Simulation summary

Task: estimate the transition-state theory on ωB97M-V//r²SCAN+rVV10 result for the reaction O-GeH3* + O3 → O-GeH2(OOOH)* (oxidant's insertion; following O-H* + Ge2H6 → O-GeH3* + GeH4; the grafted Ge is bonded to one O of the surface; GeH3 = germyl) on hydroxylated α-cristobalite SiO2(101) with 4.9 single silanols per nm² (1.63 nm² cell) (remark: not checked against measurements; one determinant describes ozone poorly).
Answer: log10(rate/s⁻¹) per free site from the gas at 1 Torr, 100 °C -1.9, log10(rate/s⁻¹) per free site from the gas at 1 Torr, 200 °C -1.2, log10(rate/s⁻¹) per free site from the gas at 1 Torr, 300 °C -0.7, log10(rate/s⁻¹) per free site from the gas at 1 Torr, 400 °C -0.3, log10 of the surface reaction rate constant in s⁻¹, starting from the adsorbed state, at 100 °C 4.9 and log10 of the surface reaction rate constant in s⁻¹, starting from the adsorbed state, at 200 °C 6.3

Q: What does transition-state theory on r²SCAN+rVV10 give for the etch step (*Ge)SiI3 + H2O(g) → *GeH + SiI3(OH)(g) (H2O breaking the last Si-Ge back bond) on H-Ge(111) surface with each top Ge atom singly terminated (1.25 nm² cell) (remark: this method missed its lab check on barriers)?
A: The log10(r/s⁻¹) for barrier crossing per vacant site from the gas at 1 Torr and 25 °C is -21.9, the log10(r/s⁻¹) for barrier crossing per vacant site from the gas at 1 Torr and 250 °C is -11.6, the log10(r/s⁻¹) for barrier crossing per vacant site from the gas at 1 Torr and 600 °C is -5.9, the log10 k (k in s⁻¹, reaction from the adsorbed state, 25 °C) is -16.9 and the log10 k (k in s⁻¹, reaction from the adsorbed state, 250 °C) is -5.3.

Task: estimate the transition-state theory on HSE06-D3(BJ)//r²SCAN+rVV10 result for the etch step (*Si)2(*SiH)SiBr + Br2(g) → (*Si)2SiBr2 + *SiHBr (Br2 breaking the Si-Si dimer bond) on H-terminated Si(100)-(2×1) (one H per dimer atom) (1.18 nm² cell) (remark: r2SCAN+rVV10 missed its lab check on barriers; a lower path may exist; for an etchant aimed at that atom, though a free one may go elsewhere).
Answer: log10(r/s⁻¹) for barrier crossing per vacant site from the gas at 1 Torr and 25 °C -1.1, log10(r/s⁻¹) for barrier crossing per vacant site from the gas at 1 Torr and 250 °C 0.3, log10(r/s⁻¹) for barrier crossing per vacant site from the gas at 1 Torr and 600 °C 1.2, log10 k (k in s⁻¹, reaction from the adsorbed state, 25 °C) 2.5, log10 k (k in s⁻¹, reaction from the adsorbed state, 250 °C) 6.7 and log10 k (k in s⁻¹, reaction from the adsorbed state, 600 °C) 9.0

Task: estimate the transition-state theory on ωB97M-V//r²SCAN+rVV10 result for the etch step (*N)2Si(OH)2 + H3PO4(g) → (*N)Si(OH)2(OPO(OH)2)···*NH (H3PO4 adding across the Si-N back bond; once the site has reacted with 1 H2O; the site also has a dative bond to *NH2) on β-Si3N4(0001) with 6.0 NH2 and 6.0 NH per nm² (1.50 nm² cell) (remark: r2SCAN+rVV10 missed its lab check on barriers; a higher saddle may lie on the way).
Answer: log10(rate/s⁻¹) per free site, from the gas at 1 Torr and 600 °C 4.4, log10 of the surface reaction rate constant in s⁻¹ at 25 °C, from the adsorbed state -0.2, log10 of the surface reaction rate constant in s⁻¹ at 250 °C, from the adsorbed state 5.7 and log10 of the surface reaction rate constant in s⁻¹ at 600 °C, from the adsorbed state 9.0